Computed values

| Compound | Space group | System | Theory | Remark | Effective mass of electrons [mₑ] |
|---|---|---|---|---|---|
| ordered Hf₀.₅Zr₀.₂₅Ti₀.₂₅O₂ | Pm | uniaxial [001] strain of -1.2% | DFT-PBEsol | - | 2.57 |
| AlB₅N₆ | P-62m | uniaxial [1-100] strain of +1.5% | DFT (LDA) | - | 0.93 |
| monoclinic Ba₂BiTaO₆ | - | - | TPSS | - | 0.48 |
| ordered Ga₀.₆₂₅In₀.₃₇₅N | P3m1 | - | r²SCAN+SOC | - | 0.11 |
| CsKGe2Br6 | Pm | - | DFT (LDA) | - | 0.57 |
| NaMgBO₃ | C2/c | - | r²SCAN+rVV10 | - | 0.47 |
| HfZrGe2O8 | I-4m2 | - | DFT-PBEsol | - | 0.50 |
| Ga2PAs | P-4m2 | +1% biaxial strain in the (100) plane, other dimensions held | DFT-PBEsol | - | 0.06 |
| HfSn₂SiO₈ | Pmmm | (001)-plane biaxial strain: +2%, cell clamped out of plane | DFT-PBEsol | - | 0.25 |
| ordered ZnTe₀.₂₅S₀.₂₅Se₀.₅ | P3m1 | (0001) plane strained biaxially by +2% | DFT (r2SCAN) | - | 0.15 |
| 2H-WTe₂ | - | (0001) plane strained biaxially by +1.5% | DFT-PBE | doubtful | 0.46 |
| ordered SrHf₀.₅Ti₀.₅O₃ | P4/mmm | +1% axial strain along [100] at fixed cross-section | GLLB-SC | - | 0.90 |
| Li₂Be₂SiS | P4mm | - | DFT-PBE | doubtful | 0.56 |
| ordered GeS₀.₅Se₀.₂₅Te₀.₂₅ | - | ultrathin sheet | SCAN | doubtful: it relaxed to a cell whose proportions differ from the given one's by over 8% | 0.37 |
| Ba3HfSn2O9 | Cmmm | - | DFT (r2SCAN) | - | 0.31 |
| ordered W₀.₅Mo₀.₅SSe | P3m1 | (0001) plane strained biaxially by -3.6% | PBE+D3(BJ) | doubtful: the gap is so narrow that the bands may be inverted | 0.60 |